Simulation summary

Within HSE06, interstitial O near the Si(111)/SiO2 interface (0.5 Å from interface 2 into the Si, q = 0: bonded to 2 Si, q = -2: bonded to 2 Si) (remark: one site in one model; shallow levels aren't counted) is found to have a most stable charge state over the full Si bandgap of 0.00 e.
A C atom (in C3H9O2Si; bonded to 3 H and Si) of the adsorbed product of the step O-H* + SiMe(OMe)3 → O-SiMe(OMe)2* + MeOH on α-cristobalite SiO2(101) with 4.9 single silanols per nm² (coverage 0.61 per nm²) was studied in r2SCAN on r2SCAN+rVV10 geometries (remark: the product may have lower forms), where its Bader effective charge of carbon in the ground state equals -0.78 e, its C Bader charge (core-hole state, incl. hole charge) equals -1.42 e and its Bader electrons gained by the adsorbate upon core-hole creation (overestimates the charge transfer) equals 0.08.
A Si dangling bond (backed by two Si and one Ge, a centre of the Pb family) with added O near the interface of SiO2 on strained Si0.75Ge0.25(001), lattice-matched in-plane to Si (0.9 Å from interface 1 on the Si0.75Ge0.25 side) was studied in HSE06 (remark: one site in one model; the passivant also bonds to other atoms; its rebonding leaves an atom further out short of a bond), where its net spin magnetic moment in charge state -1 equals 0.00 Bohr magnetons, its shortest bond length of the O atom, to Si, charge state -1 equals 1.641 angstrom and its IAO charge on the oxygen atom (q = -1) equals -0.89 e.
A Si_{La}-O_{i} pair in hexagonal La2O3 (P-3m1, no. 164) (charge +2, spin 1/2, about Cs symmetry, nucleus: O with 4 La at 2.34 to 2.41 Å and 1 O at 2.58 Å, 2.58 Å from the atom with the most spin) was studied in HSE06, where its ¹⁷O A_iso equals -5.96 MHz, its axial component of the ¹⁷O hyperfine tensor, (A∥ − A_iso)/2 equals -5.66 MHz, its quadrupolar coupling constant χ of oxygen-17 equals 0.21 MHz, its η_EFG equals 0.70, its N↑ − N↓ in the atom's Voronoi cell equals 0.031 electrons and its PAW-sphere s spin population of the atom equals 0.001 electrons.
a single interstitial Ir atom in a-AlN (ensemble mean over amorphous models, lowest-energy site in each) was studied in r2SCAN+rVV10 on r2SCAN geometries (remark: not checked against measurements; a learned potential made the glass), where its (+/0) defect level above the top of the valence band equals 0.83 eV and its (0/−) defect level above the top of the valence band equals 1.44 eV.
Within r²SCAN, Cu on Zn's site next to a vacancy of O in wurtzite ZnO (P63mc) (net spin 1 μB at charge +2 and 0 μB at charge +1) is found to have a ΔQ (+2/+1) of 2.45 amu^½ Å and a max. atomic displacement, +2/+1 of 0.22 angstrom.
the reaction ZrCl3(NSi2H6)(g) + e⁻ → ZrCl2(NSi2H6)(g) + Cl⁻(g) was studied in CCSD(T)//ωB97X-D3(BJ) (remark: not checked against measurements), where its 0 K thermochemical threshold energy equals 1.48 eV.
Within DD-PBE0 on HSE06 geometries, a Ca_{Al}-Cu_{i} pair in alpha-Al2O3 (R-3c, no. 167) (charge +1, spin 1/2, about C1 symmetry, nucleus: Al with 6 O at 1.81 to 2.01 Å and 1 Cu at 2.23 Å, 2.23 Å from the atom with the most spin) is found to have a quadrupole coupling constant CQ(²⁷Al) of -1.92 MHz and a N↑ − N↓ in the atom's Voronoi cell of -0.004 electrons.
A Ga atom (neighbours O at 1.80, 1.80, 1.86 and 1.88 Å; nearest metal In at 2.91 Å; 2.94 Å from the defect) at an O vacancy (charge +2; the missing O was bonded to 1 In and 2 Ga; nearest metals Ga at 2.6 Å, In at 2.7 Å, In at 2.9 Å, Ga at 2.9 Å and Ga at 3.5 Å) in amorphous indium-gallium oxide (2:1 In:Ga) was studied in r2SCAN ΔSCF (remark: not checked against measurements; a learned potential made the glass; includes a lasting rearrangement of the glass; without the cell's charged background, about 0.2 eV higher per unit of positive charge), where its ΔBE(Ga 2p) relative to the Ga mean in the defect-free film equals -0.19 eV.
the dissociation step *CHCO → *CH + *CO on the (100) facet of Ir was studied in RPBE//rev-vdW-DF2, where its forward barrier Ea,fwd, referenced to the adsorbed reactant equals 0.52 eV.
Within HSE06 on r2SCAN geometries, a Ga atom (bonded to 5 O; 3.72 Å from the defect) at an O vacancy (charge +2; the missing O was bonded to 1 In, 1 Ga and 2 Zn; nearest metals Ga at 1.9 Å, Zn at 2.3 Å, Zn at 2.3 Å, In at 2.8 Å and Zn at 3.4 Å) in amorphous 1:3:2 indium-gallium-zinc oxide (remark: such values missed their lab check; a learned potential made the glass) is found to have a ⁷¹Ga quadrupole coupling constant (C_Q) of -13.2 MHz.
A Si dangling bond (backed by three Si) (charge 0; spin moment 1 μB; 0.7 Å into the Si from the interface; nearest its centre are Si at 0.0 Å, Si at 2.3 Å and Si at 2.3 Å) in a stack of HfO2 on (001) silicon was studied in PBEsol on HSE06 geometries (remark: atoms' shifts narrowly missed their lab check; one small model of the interface), where its initial-state Si 2p BE with the defect minus that without it, for one atom 3.5 Å from the defect center equals 0.02 eV, its initial-state Hf 4f BE with the defect minus that without it, for one atom 3.7 Å from the defect center equals -0.01 eV, its initial-state Si 2p BE with the defect minus that without it, for one atom 3.8 Å from the defect center equals 0.02 eV, its initial-state Si 2p BE with the defect minus that without it, for one atom 3.9 Å from the defect center equals 0.00 eV, its mean defect-induced chemical shift of the silicon 2p binding energy (initial state, 4 atoms at 4.0 Å from the defect centre) equals 0.01 eV and its initial-state O 1s BE with the defect minus that without it, for one atom 4.0 Å from the defect center equals 0.00 eV.